Simulation summary

Calculations on a neutral tin-on-selenium antisite defect (Sn$_{Se}$) in monoclinic Cu$_2$SnS$_2$Se [Cm, no. 8] (calculated in a cell of 36 atoms) with r²SCAN yield a calculated gap between filled and empty levels of 0.000 eV.
Calculations on a bismuth-on-tellurium substitution (Bi$_{Te}$) (next to 2 Na and 3 Zr) in orthorhombic NaCuZrTe$_3$ [Pnma, no. 62] (substituted fraction x = 1/24) with PBEsol yield a calculated gap between filled and empty levels of 0.000 eV.
With r²SCAN, we obtain for a mercury-on-silver substitution (Hg$_{Ag}$) in orthorhombic AgInPtO$_4$ [Imma, no. 74] (substituted fraction x = 1/4) a calculated gap between filled and empty levels of 0.000 eV and a calculated widest gap near the Fermi level of 0.217 eV.
With MS0, we obtain for a boron-on-carbon substitution (B$_{C}$) in β-CdC$_2$O$_4$ (substituted fraction x = 1/8) a calculated gap between filled and empty levels of 1.562 eV.
With HSE06+D3(BJ), we obtain for a neutral Ga vacancy (site 1 of 3) in In5Ga3Se8 [Pm] (32-atom cell) a calculated gap between filled and empty levels of 0.000 eV.
With mBEEF, we obtain for Sb substituting for S (site 2 of 3) in Zr2S3Te [C2/m] (1 in 18) a calculated gap between filled and empty levels of 0.000 eV.
With r2SCAN+rVV10, we obtain for a neutral Fe vacancy (site 2 of 3) in Fe2Ge3 [P-4c2] (40-atom cell) a calculated gap between filled and empty levels of 0.045 eV.
Calculations on an arsenic-on-selenium substitution (As$_{Se}$) in tetragonal MgSe [P4$_2$/mnm, no. 136] (substituted fraction x = 1/16) with HISS yield a calculated gap between filled and empty levels of 1.915 eV, a net spin moment of the cell of 1 μB and a largest spin moment on one atom of 0.460 μB.
Calculations on a gallium-on-lead substitution (Ga$_{Pb}$) in orthorhombic SrCaPb [Pnma, no. 62] (substituted fraction x = 1/8) with r²SCAN yield a calculated gap between filled and empty levels of 0.000 eV.
With r2SCAN+rVV10, we obtain for a neutral vacant sulfur site (Va$_{S}$) (site 3 of 6) in triclinic Sn$_2$WMo$_2$S$_{10}$ [P1, no. 1] (calculated in a cell of 30 atoms) a calculated gap between filled and empty levels of 0.057 eV.
With r2SCAN+rVV10, we obtain for a neutral vacant selenium site (Va$_{Se}$) (site 9 of 9) in monoclinic Hf$_4$SnSe$_9$Te [Cm, no. 8] (calculated in a cell of 30 atoms) a calculated gap between filled and empty levels of 0.043 eV.
With PBEsol+D3(BJ), we obtain for monoclinic Ga$_8$PAs$_4$Sb$_3$ [Cm, no. 8] a calculated gap between filled and empty levels of 0.044 eV.
Calculations on an antimony-on-silicon substitution (Sb$_{Si}$) in orthorhombic Cu$_2$FeSiSe$_4$ [Fmm2, no. 42] (substituted fraction x = 1/4) with BEEF-vdW yield a calculated gap between filled and empty levels of 0.000 eV.
Calculations on Hg11BiTe12 [C2] with LDA yield a calculated gap between filled and empty levels of 0.000 eV.
Calculations on a neutral vacant phosphorus site (Va$_{P}$) (site 3 of 6) in monoclinic InGa$_7$P$_6$Sb$_2$ [Pm, no. 6] (calculated in a cell of 32 atoms) with LDA yield a calculated gap between filled and empty levels of 0.000 eV.
With PBEsol, we obtain for a neutral Ni vacancy in TaNiGa [F-43m] (24-atom cell) a calculated gap between filled and empty levels of 0.000 eV.